Co3Ni4Sn4 in P3m1
functional: DFT (LDA)
remark: doubtful: it includes the strain energy of another functional's geometry
enthalpy of formation: -0.11 eV/atom

Sn3GeO8 in Pmmm
functional: DFT-PBEsol
enthalpy of formation: -1.59 eV/atom

RuBNP in P-6m2
functional: rev-vdW-DF2
enthalpy of formation: 0.33 eV/atom

GeSnSSe in P4/mmm
functional: MACE-MPA-0 (machine-learned potential)
enthalpy of formation: -0.27 eV/atom

LaEuAl8 in Cmmm
functional: DFT-PBE
enthalpy of formation: -0.33 eV/atom

YAgSb2 in P4/nmm
functional: DFT-r2SCAN
remark: doubtful: it includes the strain energy of another functional's geometry
enthalpy of formation: -0.70 eV/atom

YAlO3 in C2/m
functional: DFT-PBE
enthalpy of formation: -3.10 eV/atom
experimental value: YAlO3 (perovskite, Pnma): formation enthalpy -1813.4 kJ/mol (298 K)

GdLaP10 in P21/m
functional: PBE+U
enthalpy of formation: -0.57 eV/atom

Zn4P2S in P4/mmm
functional: DFT-PBEsol
remark: doubtful: it includes the strain energy of another functional's geometry
enthalpy of formation: 0.00 eV/atom

Zr3SSe4Te in P3m1
functional: DFT-r2SCAN
remark: doubtful: it includes the strain energy of another functional's geometry
enthalpy of formation: -1.50 eV/atom

MnCoPt3Ni3 in P4mm
functional: DFT-PBEsol
enthalpy of formation: -0.09 eV/atom

CaMn2O4 in C2/c
functional: DFT-PBE
enthalpy of formation: -2.11 eV/atom